DFT results

According to r2SCAN ΔSCF on HSE06 geometries, an As atom (bonded to 1 As at 2.49 Å, 1 Ga at 2.53 Å and 2 In at 2.67 Å; 2.4 Å from the defect's centre; 6.9 Å into the In0.5Ga0.5As from the interface) at a Ga vacancy (charge +1; 8.4 Å into the In0.5Ga0.5As from the interface) in a stack of Al2O3 on As-terminated In0.5Ga0.5As(001) (remark: atoms' shifts narrowly missed their lab check; one small model of the interface; the alloy is an ordered stand-in; atoms move off their sites) has an As 3d binding energy shift with respect to the same atom without the defect of 0.54 eV.
At the r2SCAN ΔSCF level, the Be–As complex (BeGa–AsGa) in zinc blende GaAs (charge -1, atom: As with 1 Be at 2.29 Å and 3 Ga at 2.45 Å, 2.3 Å from the defect) (remark: such values missed their lab check; one k-point can split like atoms by about 0.3 eV) shows an As 3d core-level binding energy shift from the defect-free crystal of -0.44 eV, an initial-state As 3d binding-energy shift with respect to the pristine crystal of -0.47 eV and a final-state relaxation contribution to the As 3d BE shift from the perfect-lattice value of 0.03 eV.
According to HSE06 ΔSCF on r2SCAN geometries, the Zn–As complex (ZnGa–AsN) in α-GaN (charge -1, atom: As with 3 Ga at 2.24 to 2.25 Å and 1 Zn at 2.26 Å, part of the defect) (remark: such values missed their lab check) has an As 3d core-level binding energy shift relative to substitutional As on the Ga site in charge state +2 of -5.93 eV.
At the HSE06 ΔSCF on r2SCAN geometries level, the Zn–Si complex (ZnGa–SiGa) in CuAu-type In0.5Ga0.5As (In and Ga in alternate (001) planes (the real alloy is mostly random), charge 0, atom: As with 1 Si at 2.37 Å, 1 Zn at 2.53 Å and 2 In at 2.64 Å, 2.4 Å from the defect) (remark: such values missed their lab check; one k-point can split like atoms by about 0.3 eV) shows an As 3d core-level binding energy shift from the defect-free crystal of 0.08 eV.
According to HSE06 ΔSCF, an As atom (bonded to 2 Ga at 2.40 to 2.42 Å and 1 Al at 2.68 Å; 0.0 Å from the defect's centre; 0.7 Å into the GaAs from the interface) at an As dangling bond (backed by two Ga and one Al) (charge -1; 0.7 Å into the GaAs from the interface) in a stack of Al2O3/As-terminated GaAs(001) (remark: atoms' shifts narrowly missed their lab check; one small model of the interface) has an As 3d CLS vs. the mean BE in the defect-free GaAs interior of -1.10 eV.
According to PBEsol ΔSCF on r2SCAN geometries, As on Ge's site next to a vacancy of O in rutile GeO2 [P42/mnm] (charge -1, atom: As with 5 O at 1.94 to 2.01 Å, part of the defect) (remark: such values missed their lab check) has an As 3d core-level binding energy shift relative to substitutional As on the Ge site in charge state +1 of -2.44 eV.